Computed values

Formula & System & Method & Remark & IE of occupied level 15, numbered from the top with degenerate levels merged [eV] & IE of occupied level 16, numbered from the top with degenerate levels merged [eV] & IE of occupied level 17, numbered from the top with degenerate levels merged [eV] & IE of occupied level 18, numbered from the top with degenerate levels merged [eV] & IE of occupied level 19, numbered from the top with degenerate levels merged [eV] & IE of occupied level 20, numbered from the top with degenerate levels merged [eV] \\
\hline
gaseous BMe(NMe2)2 & name: bis(dimethylamino)(methyl)borane & G0W0@ωB97X-D3(BJ)//ωB97X-D3(BJ) & not checked against measurements & 20.3 & 21.0 & 22.1 & 22.8 & 27.4 & 28.0 \\